According to MS1, BaMg6Sn2 (space group #123) has a density of states within about 0.4 eV of the Fermi level of 0.328 states/eV per atom.
At the r²SCAN level, a W substitutional on Ta (site 4 of 4) in Ta4Cr2C3 (space group #156) (1 out of 16) shows a density of states within about 0.4 eV of the Fermi level of 0.425 states/eV per atom.
At the r²SCAN level, Fe substituting for Ni in CaNi2Cu4 (space group I4/mmm) (1 in 8) shows a density of states within about 0.4 eV of the Fermi level of 0.551 states/eV per atom, a spin polarisation near the Fermi level of -18.86 %, a net spin moment of the cell of 3.944 μB and a largest spin moment on one atom of 3.081 μB.
According to GFN1-xTB (tight binding), the neutral Se vacancy (site 6 of 7) in TaW3SSe7 (space group #156) (supercell of 36 atoms) has a density of states within about 0.4 eV of the Fermi level of 0.347 states/eV per atom.
At the v2-sregTM level, Sn2GeSi (space group P63mc) shows a density of states within about 0.4 eV of the Fermi level of 0.213 states/eV per atom.
According to GGA-PBEsol, a neutral Ba vacancy (site 1 of 2) in Ba3Sc2HfO9 (space group P-3m1) (30-atom cell) has a density of states within about 0.4 eV of the Fermi level of 0.949 states/eV per atom.
At the optB88-vdW level, Nb9Pd25Ge2 (space group Immm) (middle pair) shows a density of states within about 0.4 eV of the Fermi level of 0.535 states/eV per atom.
At the GGA-PBEsol level, CaCu6Ge2 (space group #123) shows a density of states within about 0.4 eV of the Fermi level of 0.318 states/eV per atom.
At the r²SCAN level, a Zr substitutional on Y (next to 12 Si) in Y2PtSi3 (space group #191) (1 out of 8) shows a density of states within about 0.4 eV of the Fermi level of 0.293 states/eV per atom.
According to WC, the neutral Ag vacancy (site 2 of 5) in Ag5In3 (space group #156) (supercell of 32 atoms) has a density of states within about 0.4 eV of the Fermi level of 0.334 states/eV per atom.
At the DFT-LDA level, SnGe4 (space group #8) shows a density of states within about 0.4 eV of the Fermi level of 0.069 states/eV per atom.
According to GGA-PBEsol, a Mg substitutional on Nb in C15 NbCr2 (space group #227) (1 out of 8) has a density of states within about 0.4 eV of the Fermi level of 0.885 states/eV per atom.
According to HISS, a neutral Zr-on-Cu antisite in Zr3PdCu2Al3 (space group #157) (supercell of 27 atoms) has a density of states within about 0.4 eV of the Fermi level of 0.440 states/eV per atom.
At the GGA-PBEsol level, a Mn substitutional on Ta (next to 8 Nb) in Ta4Nb5 (space group #164) (1 out of 16) shows a density of states within about 0.4 eV of the Fermi level of 1.288 states/eV per atom.
According to GGA-PBEsol, CaLa2Ni4Ga2 (space group #12) has a density of states within about 0.4 eV of the Fermi level of 0.659 states/eV per atom.
At the HSE level, the neutral Pd vacancy in Ca2Pd3Si (space group #166) (supercell of 24 atoms) shows a density of states within about 0.4 eV of the Fermi level of 0.244 states/eV per atom.
At the MS2 level, Pt9Cu2In (space group #123) shows a density of states within about 0.4 eV of the Fermi level of 0.820 states/eV per atom.
At the PBEsol+SOC level, a Zr substitutional on U in UAgCu4 (space group #216) (1 out of 4) (remark: not the ground state) shows a density of states within about 0.4 eV of the Fermi level of 0.951 states/eV per atom, a net spin moment of the cell of 3.208 μB, a largest spin moment on one atom of 1.148 μB and a largest orbital moment on one atom, in size of 2.383 μB.
At the r²SCAN level, LuRh2 Laves phase shows a density of states within about 0.4 eV of the Fermi level of 0.676 states/eV per atom.
According to rev-vdW-DF2, a neutral Pd-on-Sr antisite (20-fold site) in SrPd2Zn (space group C2/m) (36-atom cell) has a density of states within about 0.4 eV of the Fermi level of 0.318 states/eV per atom.
According to GGA-PBEsol, a Cl substitutional on Te (site 2 of 2) in Y8As3Te4S (space group #166) (12.5% Cl substitution) has a density of states within about 0.4 eV of the Fermi level of 0.389 states/eV per atom.
At the mBEEF level, EuC2 (space group #139) shows a density of states within about 0.4 eV of the Fermi level of 1.767 states/eV per atom, a spin polarisation near the Fermi level of 94.48 % and a largest spin moment on one atom of 6.558 μB.
According to HSE, a neutral Pd-on-Au antisite in PdAu2Ag5 (space group #55) (supercell of 32 atoms) has a density of states within about 0.4 eV of the Fermi level of 0.229 states/eV per atom.
According to GGA-PBEsol, Cr2CuN (space group #59) (remark: doubtful: the average over energy may be far from the value at the Fermi level itself, and can even change the other way) has a density of states within about 0.4 eV of the Fermi level of 0.793 states/eV per atom.